When sample 1 of silicon contacted by amorphous Ti$_{0.33}$Si$_{0.67}$ with the Si atom at site 1 of plane 1 (adjacent to 2 Ti and 3 Si) replaced by S is calculated with a tunnelling model on HSE06 + spin-orbit coupling, the log10 of the contact resistivity in Ω cm² is -9.13. We ran a tunnelling model on r²SCAN (our DFT code, unrelaxed, k points: 4) on Ga for Ge in the film (site 10, with 8 Ti as neighbours) at a contact of amorphous Ti0.50(Si,Ge)0.50 on Si0.5Ge0.5, sample 17 and found that its log10 of the contact resistivity in Ω cm² is -9.02. When the Ga impurity occupying Si site 1 in layer 2 of an amorphous Ti$_{0.50}$Si$_{0.50}$ contact to Si (1 Ti and 4 Si neighbors, wide sample 1) is calculated with a tunnelling model on r²SCAN (our DFT code, unrelaxed), the log10 of the contact resistivity in Ω cm² is -8.68. When In in a void of the film (site 1, with 3 Ti and 7 Si as neighbours) at a contact of amorphous Ti0.50Si0.50 on Si, sample 7 is calculated with a tunnelling model on r²SCAN (VASP, relaxed, spin orbit: False), the log10 of the contact resistivity in Ω cm² is -8.95. We ran a tunnelling model on r²SCAN (VASP, relaxed, spin orbit: False) on Sb for Si in plane 2 (site 3, with 1 Ti and 4 Si as neighbours) at a contact of amorphous Ti0.50Si0.50 on Si, sample 17 and found that its log10 of the contact resistivity in Ω cm² is -9.30. We ran a tunnelling model on HSE06 + spin-orbit coupling on B for Ge in plane 3 (site 3, with 2 Ge and 2 Si as neighbours) at a contact of amorphous Ti0.50(Si,Ge)0.50 on Si0.5Ge0.5, sample 1 and found that its log10 of the contact resistivity in Ω cm² is -9.21. We ran a tunnelling model on HSE06 + spin-orbit coupling on sample 16 of silicon contacted by amorphous Ti$_{0.50}$Si$_{0.50}$ with the Si atom at site 2 of plane 2 (adjacent to 1 Ti and 3 Si) replaced by B and found that its log10 of the contact resistivity in Ω cm² is -8.92.